Relaxed structures from a DFT study of these cases:
- MoO2Br2 adsorbed on bare cubic TaN(100), distorted
- the reaction MoO2Br2 → MoO2Br* + Br* on bare cubic TaN(100), distorted
- the reaction MoO2Br2 → MoOBr2* + O* on bare cubic TaN(100), distorted

They can include metastable forms and reference structures, such as a clean host or a free molecule. Learned potentials proposed many of the starting structures, and made any amorphous part.

A slab (Br2MoN48O2Ta48), relaxed in r2SCAN+rVV10 with the first 32 atoms held:
101
Lattice="12.4087 0 0 0 12.4087 0 0 0 22.5" pbc="T T F"
N 0 0 6
N 3.102 0 6
N 6.204 0 6
N 9.306 0 6
Ta 1.551 1.551 6
Ta 4.653 1.551 6
Ta 7.755 1.551 6
Ta 10.858 1.551 6
N 0 3.102 6
N 3.102 3.102 6
N 6.204 3.102 6
N 9.306 3.102 6
Ta 1.551 4.653 6
Ta 4.653 4.653 6
Ta 7.755 4.653 6
Ta 10.858 4.653 6
N 0 6.204 6
N 3.102 6.204 6
N 6.204 6.204 6
N 9.306 6.204 6
Ta 1.551 7.755 6
Ta 4.653 7.755 6
Ta 7.755 7.755 6
Ta 10.858 7.755 6
N 0 9.306 6
N 3.102 9.306 6
N 6.204 9.306 6
N 9.306 9.306 6
Ta 1.551 10.858 6
Ta 4.653 10.858 6
Ta 7.755 10.858 6
Ta 10.858 10.858 6
N 4.604 1.353 8.105
N 10.84 1.377 8.134
N 1.629 1.73 8.097
N 7.79 1.72 8.141
Ta 9.474 3.103 8.109
N 1.629 4.477 8.097
N 7.79 4.487 8.14
N 10.84 4.829 8.134
N 4.604 4.854 8.106
Ta 9.167 6.235 8.122
N 4.611 7.585 8.095
N 7.726 7.932 8.116
N 1.506 7.958 8.061
Ta 9.452 9.308 8.1
Ta 12.173 9.308 8.093
N 1.507 10.658 8.062
N 7.726 10.683 8.116
N 4.611 11.031 8.095
Ta 9.167 12.381 8.122
Ta 6.298 0.007 8.214
Ta 3.339 3.104 8.158
Ta 6.076 3.103 8.156
Ta 12.329 3.103 8.207
Ta 0.15 6.217 8.202
Ta 2.896 6.245 8.2
Ta 6.297 6.2 8.215
N 10.839 7.6 8.192
Ta 3.241 9.308 8.191
Ta 6.022 9.308 8.199
N 10.84 11.016 8.193
Ta 0.15 12.399 8.202
Ta 2.895 12.371 8.199
Ta 4.755 1.469 10.221
Ta 7.619 1.462 10.232
Ta 1.422 1.667 10.218
Ta 10.98 1.676 10.237
Ta 1.422 4.542 10.218
Ta 10.98 4.534 10.237
Ta 4.755 4.741 10.222
Ta 7.62 4.747 10.232
Ta 7.622 7.643 10.215
Ta 4.771 7.684 10.222
Ta 4.772 10.933 10.222
Ta 7.622 10.974 10.215
Ta 1.602 7.623 10.255
N 0.143 9.312 10.317
N 3.137 9.31 10.347
N 9.198 9.309 10.26
Ta 1.601 10.998 10.255
N 9.267 0.025 10.353
N 12.339 0.002 10.426
N 3.121 0.096 10.418
N 3.137 3.105 10.356
N 9.31 3.105 10.351
N 3.12 6.114 10.418
N 9.269 6.184 10.352
N 12.34 6.208 10.425
N 6.227 3.105 10.549
N 6.213 9.309 10.534
Ta 10.841 7.852 10.586
Ta 10.84 10.768 10.588
N 6.186 0.011 10.905
N 6.187 6.198 10.906
N 0.006 3.104 10.965
Mo 11.931 9.309 12.367
O 10.622 7.871 12.478
O 10.621 10.747 12.479
Br 1.524 7.54 12.916
Br 1.523 11.08 12.916

A slab (Br2MoN48O2Ta48), relaxed in r2SCAN+rVV10 with the first 32 atoms held:
101
Lattice="12.4087 0 0 0 12.4087 0 0 0 22.5" pbc="T T F"
N 0 0 6
N 3.102 0 6
N 6.204 0 6
N 9.306 0 6
Ta 1.551 1.551 6
Ta 4.653 1.551 6
Ta 7.755 1.551 6
Ta 10.858 1.551 6
N 0 3.102 6
N 3.102 3.102 6
N 6.204 3.102 6
N 9.306 3.102 6
Ta 1.551 4.653 6
Ta 4.653 4.653 6
Ta 7.755 4.653 6
Ta 10.858 4.653 6
N 0 6.204 6
N 3.102 6.204 6
N 6.204 6.204 6
N 9.306 6.204 6
Ta 1.551 7.755 6
Ta 4.653 7.755 6
Ta 7.755 7.755 6
Ta 10.858 7.755 6
N 0 9.306 6
N 3.102 9.306 6
N 6.204 9.306 6
N 9.306 9.306 6
Ta 1.551 10.858 6
Ta 4.653 10.858 6
Ta 7.755 10.858 6
Ta 10.858 10.858 6
Ta 9.174 0.009 8.115
N 4.613 1.349 8.084
N 10.85 1.401 8.128
N 1.588 1.746 8.085
N 7.783 1.726 8.122
Ta 3.32 3.093 8.131
Ta 6.042 3.098 8.143
Ta 9.45 3.131 8.126
N 1.609 4.478 8.097
N 10.867 4.846 8.121
Ta 6.398 6.217 8.061
Ta 9.143 6.218 8.123
N 10.864 7.596 8.139
N 1.609 7.934 8.1
Ta 3.336 9.292 8.118
Ta 9.474 9.332 8.106
N 1.61 10.673 8.1
N 7.778 10.693 8.145
N 4.626 11.023 8.108
Ta 0.145 0.006 8.195
Ta 2.892 0.006 8.163
Ta 12.317 3.116 8.204
N 7.764 4.506 8.159
N 4.674 4.818 8.153
Ta 0.167 6.212 8.196
Ta 2.959 6.205 8.164
N 4.67 7.569 8.168
N 7.8 7.93 8.195
Ta 12.327 9.317 8.222
N 10.86 11.046 8.158
Ta 6.305 12.397 8.229
Ta 6.092 9.268 8.27
Ta 7.642 1.436 10.218
Ta 4.794 1.456 10.193
Ta 1.463 1.622 10.204
Ta 10.989 1.653 10.228
Ta 1.423 4.598 10.206
Ta 11.002 4.565 10.219
N 6.22 6.085 10.239
Ta 1.435 7.834 10.215
Ta 11.01 7.887 10.232
Ta 1.457 10.806 10.214
Ta 11.007 10.771 10.246
Ta 4.78 10.964 10.232
N 3.077 6.204 10.342
N 9.321 6.196 10.297
N 3.128 9.345 10.305
N 9.344 9.336 10.319
Ta 7.662 11.016 10.255
N 3.075 0.009 10.39
N 9.33 0.02 10.366
N 3.128 3.096 10.386
N 6.242 3.12 10.373
N 9.316 3.103 10.402
Ta 4.792 7.799 10.432
Ta 4.55 4.631 10.531
Ta 7.66 7.772 10.471
N 12.392 0.024 10.569
Ta 7.863 4.621 10.591
N 12.381 6.212 10.552
N 6.265 9.449 10.562
N 6.203 0.02 10.936
N 0.031 3.102 10.895
N 0.052 9.328 10.902
O 4.834 4.845 12.331
Mo 6.219 6.384 12.301
O 7.638 4.839 12.381
Br 4.41 8.053 13.04
Br 8.057 8.026 13.052

A slab (Br2MoN48O2Ta48), relaxed in r2SCAN+rVV10 with the first 32 atoms held:
101
Lattice="12.4087 0 0 0 12.4087 0 0 0 22.5" pbc="T T F"
N 0 0 6
N 3.102 0 6
N 6.204 0 6
N 9.306 0 6
Ta 1.551 1.551 6
Ta 4.653 1.551 6
Ta 7.755 1.551 6
Ta 10.858 1.551 6
N 0 3.102 6
N 3.102 3.102 6
N 6.204 3.102 6
N 9.306 3.102 6
Ta 1.551 4.653 6
Ta 4.653 4.653 6
Ta 7.755 4.653 6
Ta 10.858 4.653 6
N 0 6.204 6
N 3.102 6.204 6
N 6.204 6.204 6
N 9.306 6.204 6
Ta 1.551 7.755 6
Ta 4.653 7.755 6
Ta 7.755 7.755 6
Ta 10.858 7.755 6
N 0 9.306 6
N 3.102 9.306 6
N 6.204 9.306 6
N 9.306 9.306 6
Ta 1.551 10.858 6
Ta 4.653 10.858 6
Ta 7.755 10.858 6
Ta 10.858 10.858 6
Ta 0.151 0.004 8.121
N 4.712 1.356 8.079
N 10.881 1.398 8.147
N 1.508 1.723 8.121
N 7.724 1.76 8.088
Ta 3.252 3.081 8.141
Ta 5.985 3.109 8.127
Ta 12.254 3.141 8.124
N 7.703 4.488 8.1
N 10.843 4.856 8.115
Ta 0.169 6.219 8.121
Ta 2.891 6.177 8.076
N 4.609 7.554 8.06
N 10.854 7.604 8.128
N 7.715 7.928 8.098
Ta 12.257 9.336 8.104
N 7.695 10.676 8.109
N 4.721 11.023 8.11
N 10.863 11.051 8.142
Ta 6.43 0.011 8.16
Ta 9.169 0.011 8.175
Ta 9.406 3.116 8.214
N 1.53 4.486 8.182
N 4.62 4.811 8.168
Ta 6.339 6.204 8.165
Ta 9.139 6.216 8.201
N 1.531 7.93 8.182
Ta 6.007 9.267 8.196
Ta 9.393 9.322 8.216
N 1.543 10.694 8.155
Ta 3.016 12.401 8.217
Ta 3.233 9.278 8.253
Ta 1.655 1.424 10.22
Ta 4.515 1.455 10.191
Ta 7.847 1.633 10.204
Ta 10.711 1.646 10.24
Ta 7.893 4.604 10.206
Ta 10.742 4.552 10.215
Ta 7.88 7.85 10.224
Ta 10.71 7.876 10.228
Ta 7.868 10.786 10.229
Ta 10.731 10.765 10.233
Ta 4.528 10.991 10.24
N 6.23 6.188 10.339
N 12.32 6.201 10.289
N 3.241 6.254 10.277
Ta 4.71 7.943 10.25
N 12.378 9.318 10.317
Ta 1.687 10.988 10.26
N 6.237 0.026 10.373
N 3.066 3.116 10.364
N 6.168 3.11 10.378
N 12.38 3.082 10.356
N 6.236 9.422 10.425
N 12.406 12.404 10.358
N 9.326 6.219 10.543
Ta 1.557 7.652 10.466
N 3.039 9.342 10.511
N 9.326 0.015 10.56
Ta 4.707 4.632 10.552
Ta 1.541 4.713 10.565
N 9.286 3.106 10.884
N 9.29 9.328 10.931
N 3.109 0.028 10.971
Mo 2.796 6.042 12.315
O 4.409 4.767 12.363
O 1.447 4.637 12.463
Br 4.728 7.884 12.915
Br 1.028 7.791 13.027

A slab (Br2MoN48O2Ta48), relaxed in r2SCAN+rVV10 with the first 32 atoms held:
101
Lattice="12.4087 0 0 0 12.4087 0 0 0 22.5" pbc="T T F"
N 0 0 6
N 3.102 0 6
N 6.204 0 6
N 9.306 0 6
Ta 1.551 1.551 6
Ta 4.653 1.551 6
Ta 7.755 1.551 6
Ta 10.858 1.551 6
N 0 3.102 6
N 3.102 3.102 6
N 6.204 3.102 6
N 9.306 3.102 6
Ta 1.551 4.653 6
Ta 4.653 4.653 6
Ta 7.755 4.653 6
Ta 10.858 4.653 6
N 0 6.204 6
N 3.102 6.204 6
N 6.204 6.204 6
N 9.306 6.204 6
Ta 1.551 7.755 6
Ta 4.653 7.755 6
Ta 7.755 7.755 6
Ta 10.858 7.755 6
N 0 9.306 6
N 3.102 9.306 6
N 6.204 9.306 6
N 9.306 9.306 6
Ta 1.551 10.858 6
Ta 4.653 10.858 6
Ta 7.755 10.858 6
Ta 10.858 10.858 6
Ta 9.119 -0.001 8.116
N 4.607 1.35 8.121
N 10.842 1.36 8.13
N 1.581 1.692 8.099
N 7.792 1.73 8.085
Ta 3.269 3.089 8.127
Ta 9.474 3.106 8.146
N 1.579 4.475 8.101
N 7.755 4.499 8.109
N 4.633 4.829 8.129
N 10.847 4.832 8.13
Ta 2.913 6.196 8.146
Ta 9.122 6.198 8.119
N 10.819 7.577 8.134
N 1.573 7.923 8.092
Ta 3.299 9.282 8.135
Ta 6.001 9.286 8.061
Ta 9.408 9.299 8.139
N 1.573 10.652 8.089
N 10.822 11.019 8.131
Ta 2.916 12.374 8.148
Ta 6.352 12.406 8.143
Ta 6.1 3.107 8.219
Ta 12.319 3.095 8.217
Ta 0.133 6.2 8.208
N 4.615 7.567 8.198
N 7.736 7.91 8.156
Ta 12.301 9.287 8.209
N 7.726 10.701 8.159
N 4.633 11.011 8.156
Ta 0.135 12.381 8.197
Ta 6.313 6.242 8.303
Ta 1.41 1.629 10.221
Ta 4.773 1.644 10.216
Ta 7.625 1.637 10.19
Ta 10.969 1.648 10.229
Ta 7.651 4.547 10.235
Ta 10.948 4.547 10.232
Ta 1.423 4.57 10.218
Ta 1.432 7.792 10.204
Ta 10.981 7.841 10.234
N 6.203 9.407 10.24
Ta 11.004 10.746 10.229
Ta 1.42 10.783 10.2
Ta 4.741 4.496 10.251
N 3.066 6.175 10.295
N 9.301 6.16 10.279
N 3.104 9.293 10.334
N 9.291 12.39 10.324
N 3.097 3.068 10.431
Ta 7.646 7.681 10.436
N 9.329 9.293 10.374
N 3.082 12.38 10.352
N 6.181 12.381 10.383
N 9.311 3.079 10.454
Ta 4.76 7.71 10.481
Ta 7.854 10.886 10.541
N 6.152 6.04 10.582
N 12.363 6.187 10.561
Ta 4.569 10.894 10.585
N 12.365 12.402 10.563
N 6.205 3.082 10.924
N 12.405 3.098 10.906
N 0.026 9.29 10.9
Mo 6.198 9.102 12.302
O 7.586 10.654 12.335
O 4.788 10.66 12.374
Br 8.007 7.432 13.041
Br 4.364 7.463 13.062

A slab (Br2MoN48O2Ta48), relaxed in r2SCAN+rVV10 with the first 32 atoms held:
101
Lattice="12.4087 0 0 0 12.4087 0 0 0 22.5" pbc="T T F"
N 0 0 6
N 3.102 0 6
N 6.204 0 6
N 9.306 0 6
Ta 1.551 1.551 6
Ta 4.653 1.551 6
Ta 7.755 1.551 6
Ta 10.858 1.551 6
N 0 3.102 6
N 3.102 3.102 6
N 6.204 3.102 6
N 9.306 3.102 6
Ta 1.551 4.653 6
Ta 4.653 4.653 6
Ta 7.755 4.653 6
Ta 10.858 4.653 6
N 0 6.204 6
N 3.102 6.204 6
N 6.204 6.204 6
N 9.306 6.204 6
Ta 1.551 7.755 6
Ta 4.653 7.755 6
Ta 7.755 7.755 6
Ta 10.858 7.755 6
N 0 9.306 6
N 3.102 9.306 6
N 6.204 9.306 6
N 9.306 9.306 6
Ta 1.551 10.858 6
Ta 4.653 10.858 6
Ta 7.755 10.858 6
Ta 10.858 10.858 6
N 4.63 1.353 8.076
N 10.863 1.378 8.093
N 1.57 1.748 8.113
Ta 3.293 3.103 8.149
Ta 9.458 3.074 8.132
N 1.562 4.457 8.119
N 7.755 4.481 8.134
N 4.607 4.839 8.11
N 10.815 4.829 8.131
Ta 2.9 6.211 8.126
Ta 9.118 6.213 8.102
N 4.586 7.591 8.115
N 10.822 7.575 8.126
N 7.75 7.941 8.137
N 1.559 7.954 8.123
Ta 9.455 9.326 8.129
N 1.522 10.663 8.108
N 7.742 10.681 8.068
N 10.86 11.037 8.106
N 4.658 11.061 8.068
Ta 2.904 12.397 8.12
Ta 0.127 0.01 8.234
Ta 6.392 0.011 8.151
Ta 9.125 0.003 8.163
N 7.758 1.722 8.157
Ta 6.07 3.091 8.217
Ta 0.124 6.205 8.216
Ta 6.284 6.212 8.22
Ta 3.269 9.334 8.166
Ta 6.061 9.323 8.234
Ta 12.261 3.097 8.261
Ta 12.246 9.315 8.26
Ta 1.481 1.528 10.199
Ta 4.721 1.651 10.165
Ta 10.972 4.595 10.222
Ta 1.502 4.676 10.206
Ta 4.755 4.751 10.219
Ta 7.635 4.791 10.236
Ta 1.495 7.723 10.211
Ta 4.765 7.71 10.227
Ta 7.635 7.68 10.237
Ta 10.944 7.815 10.216
Ta 4.659 10.77 10.166
Ta 1.505 10.859 10.194
N 9.416 0.053 10.342
Ta 10.962 1.672 10.329
N 9.286 3.143 10.314
N 9.279 9.27 10.309
Ta 10.967 10.729 10.312
N 3.062 0.01 10.385
N 6.05 0.007 10.402
N 3.13 3.14 10.396
N 3.09 6.211 10.435
N 9.295 6.214 10.357
N 3.119 9.267 10.444
Ta 7.728 10.992 10.367
Ta 7.685 1.503 10.536
N 6.227 3.157 10.536
N 12.402 12.388 10.495
N 0.127 3.148 10.626
N 12.384 6.204 10.626
N 0.113 9.255 10.619
N 6.244 9.338 10.561
N 6.177 6.226 10.895
O 7.776 1.457 12.4
Mo 8.638 12.101 12.597
Br 10.827 1.645 12.945
Br 10.722 10.522 12.959
O 7.625 11.257 13.636

A slab (Br2MoN48O2Ta48), relaxed in r2SCAN+rVV10 with the first 32 atoms held:
101
Lattice="12.4087 0 0 0 12.4087 0 0 0 22.5" pbc="T T F"
N 0 0 6
N 3.102 0 6
N 6.204 0 6
N 9.306 0 6
Ta 1.551 1.551 6
Ta 4.653 1.551 6
Ta 7.755 1.551 6
Ta 10.858 1.551 6
N 0 3.102 6
N 3.102 3.102 6
N 6.204 3.102 6
N 9.306 3.102 6
Ta 1.551 4.653 6
Ta 4.653 4.653 6
Ta 7.755 4.653 6
Ta 10.858 4.653 6
N 0 6.204 6
N 3.102 6.204 6
N 6.204 6.204 6
N 9.306 6.204 6
Ta 1.551 7.755 6
Ta 4.653 7.755 6
Ta 7.755 7.755 6
Ta 10.858 7.755 6
N 0 9.306 6
N 3.102 9.306 6
N 6.204 9.306 6
N 9.306 9.306 6
Ta 1.551 10.858 6
Ta 4.653 10.858 6
Ta 7.755 10.858 6
Ta 10.858 10.858 6
N 4.614 1.401 8.092
N 10.81 1.368 8.109
N 1.547 1.75 8.131
N 7.801 1.753 8.105
Ta 3.288 3.134 8.107
Ta 12.236 3.096 8.149
N 1.559 4.49 8.073
N 7.79 4.496 8.106
N 10.922 4.853 8.101
Ta 2.966 6.215 8.092
Ta 0.261 6.25 8.077
N 4.685 7.59 8.066
N 10.917 7.579 8.076
N 7.777 7.92 8.115
N 1.572 10.694 8.12
N 7.793 10.655 8.146
N 4.583 11.028 8.122
N 10.811 11.055 8.101
Ta 2.907 0.026 8.191
Ta 6.078 3.124 8.162
Ta 9.507 3.131 8.178
N 4.671 4.8 8.192
Ta 6.338 6.175 8.222
N 1.584 7.928 8.202
Ta 3.238 9.282 8.161
Ta 6.083 9.326 8.206
Ta 9.494 9.301 8.169
Ta 12.283 9.327 8.192
Ta 6.276 12.396 8.179
Ta 9.102 12.403 8.162
Ta 0.115 0.025 8.259
Ta 9.24 6.187 8.27
Ta 4.826 1.485 10.196
Ta 7.701 1.484 10.209
Ta 10.961 1.466 10.203
N 3.195 3.068 10.246
Ta 7.679 4.788 10.221
N 3.196 6.341 10.237
N 12.345 6.268 10.248
Ta 7.758 7.761 10.213
Ta 10.756 7.794 10.179
Ta 4.775 7.931 10.167
Ta 1.506 10.904 10.231
Ta 10.959 10.888 10.205
Ta 4.811 10.979 10.246
Ta 1.502 1.468 10.321
N 12.393 3.122 10.313
Ta 10.773 4.677 10.282
Ta 7.682 10.972 10.259
N 9.295 3.061 10.401
N 6.16 3.203 10.442
Ta 1.546 4.676 10.378
N 3.121 9.314 10.393
N 3.138 12.402 10.448
N 9.315 0.009 10.451
N 6.108 6.21 10.523
N 0.061 9.2 10.47
N 9.296 9.389 10.461
N 9.268 6.251 10.628
N 6.283 9.361 10.634
N 12.401 12.367 10.767
N 6.25 0.035 10.93
Ta 4.363 4.737 10.885
Ta 1.542 7.495 10.859
O 1.678 7.064 12.629
O 3.931 4.832 12.655
Mo 1.853 4.985 12.675
Br 1.751 2.269 12.979
Br 11.539 4.848 12.962

A slab (Br2MoN48O2Ta48), relaxed in r2SCAN+rVV10 with the first 32 atoms held:
101
Lattice="12.4087 0 0 0 12.4087 0 0 0 22.5" pbc="T T F"
N 0 0 6
N 3.102 0 6
N 6.204 0 6
N 9.306 0 6
Ta 1.551 1.551 6
Ta 4.653 1.551 6
Ta 7.755 1.551 6
Ta 10.858 1.551 6
N 0 3.102 6
N 3.102 3.102 6
N 6.204 3.102 6
N 9.306 3.102 6
Ta 1.551 4.653 6
Ta 4.653 4.653 6
Ta 7.755 4.653 6
Ta 10.858 4.653 6
N 0 6.204 6
N 3.102 6.204 6
N 6.204 6.204 6
N 9.306 6.204 6
Ta 1.551 7.755 6
Ta 4.653 7.755 6
Ta 7.755 7.755 6
Ta 10.858 7.755 6
N 0 9.306 6
N 3.102 9.306 6
N 6.204 9.306 6
N 9.306 9.306 6
Ta 1.551 10.858 6
Ta 4.653 10.858 6
Ta 7.755 10.858 6
Ta 10.858 10.858 6
N 4.583 1.362 8.099
N 10.84 1.371 8.127
N 1.592 1.733 8.091
Ta 9.449 3.083 8.129
N 1.6 4.445 8.101
N 7.765 4.484 8.124
N 10.802 4.808 8.133
N 4.663 4.853 8.087
Ta 0.158 6.155 8.137
Ta 2.894 6.188 8.12
Ta 9.137 6.227 8.128
N 10.871 7.542 8.095
N 4.617 7.568 8.103
N 7.717 7.947 8.114
Ta 12.191 9.309 8.066
N 7.752 10.682 8.113
N 4.574 11.025 8.097
Ta 2.862 12.387 8.12
Ta 9.154 12.407 8.118
Ta 6.28 0.003 8.206
N 7.753 1.72 8.161
Ta 3.302 3.117 8.171
Ta 6.057 3.1 8.213
Ta 12.31 3.092 8.225
N 1.512 7.874 8.158
Ta 3.199 9.293 8.17
Ta 6.028 9.304 8.216
Ta 9.461 9.264 8.157
N 1.503 10.673 8.17
N 10.814 11.008 8.183
Ta 0.141 12.396 8.181
Ta 6.359 6.229 8.261
Ta 4.748 1.492 10.217
Ta 1.442 1.641 10.206
Ta 10.955 1.669 10.232
Ta 1.418 4.528 10.205
Ta 10.974 4.515 10.228
Ta 4.686 4.576 10.19
Ta 7.669 4.779 10.222
Ta 4.744 7.792 10.195
N 0.067 9.223 10.171
Ta 4.765 10.96 10.215
Ta 7.622 10.985 10.224
N 3.078 0.022 10.301
Ta 7.603 1.471 10.254
N 3.027 6.207 10.338
Ta 10.754 7.832 10.299
N 9.215 9.368 10.318
N 9.274 0.021 10.375
N 12.373 0.012 10.433
N 9.299 3.107 10.374
N 9.349 6.192 10.36
N 12.402 6.192 10.373
Ta 7.637 7.699 10.38
N 3.113 9.289 10.387
N 3.123 3.073 10.46
N 6.203 9.349 10.517
Ta 1.487 10.822 10.502
N 6.236 3.125 10.594
N 6.055 6.162 10.597
Ta 10.896 10.797 10.607
Ta 1.532 7.715 10.692
N 6.157 0.018 10.904
N 0.001 3.081 10.934
Mo 12.265 9.38 12.203
O 1.294 7.857 12.489
O 10.889 10.738 12.503
Br 7.855 7.639 12.923
Br 1.881 11.177 13.048
